First-principles data

| Formula | Symmetry | System | Method | Remark | Surface energy [J/m²] |
|---|---|---|---|---|---|
| (110)-oriented Th3Tl5 surface | No. 63 | - | r2SCAN+rVV10 | - | 1.17 |
| (101)-oriented Cs2PdTl2 surface | No. 139 | - | r2SCAN+rVV10 | perhaps lowered by a distortion | 0.26 |
| ScAsS | P4/nmm | (001) surface | r2SCAN+rVV10 | - | 0.77 |
| IrSn2 | Fm-3m | (331) surface | r²SCAN | - | 0.97 |
| (111)-oriented Ba2SrSi4 surface | No. 136 | - | r²SCAN | - | 0.55 |
| (100)-oriented Mo9Zn7Al20 surface | No. 12 | - | r²SCAN | - | 1.77 |
| (01-12)-oriented Tl8TiO6 surface | No. 148 | - | r2SCAN+rVV10 | - | 0.29 |
| (001)-oriented CaTbFe2Si4 surface | No. 6 | no spin | PBEsol | - | 1.63 |
| (115)-oriented Ti3Ta2Re4Pd surface | No. 123 | - | r²SCAN | - | 2.94 |
| (21-30)-oriented ZnBe3Te4 surface | No. 186 | - | r2SCAN+rVV10 | - | 0.49 |
| (100)-oriented SrSc8Mg23 surface | No. 123 | - | r²SCAN | - | 0.89 |
| (110)-oriented Al5Si18C20PN4 surface | No. 6 | - | r²SCAN | may be polar | 3.09 |
| (10-3)-oriented ordered Tl3CdBr1.5Cl3.5 surface | No. 6 | - | r2SCAN+rVV10 | - | 0.27 |
| (100)-oriented Ni3Ga2GeSi3 surface | No. 64 | no spin | r²SCAN | - | 1.02 |
| (001)-oriented ordered Na0.875Li0.125 surface | No. 123 | - | r²SCAN | - | 0.24 |
| MoC (molybdenum monocarbide) | No. 105 | (112) face | r²SCAN | - | 3.50 |